Crystal & System & Functional & Remark & Solution energy (taking up bixbyite Sc2O3 and giving off monoclinic ZrO2) [eV per Sc] \\
\hline
free-standing (001) slab of polar orthorhombic (Pca21) ZrO$_{2}$ with 6 cation layers & P along [001], 1×2 supercell, 2 each of OH⁻ on the (+) polar surface and H⁺ on the (−) polar surface, Zr-site doping with 2 Sc plus 1 O vacancy per 53 Å² supercell, Sc in cation layer 1 counted from the (−) surface & PBEsol on r2SCAN+rVV10 geometries & not checked against measurements & -0.192 \\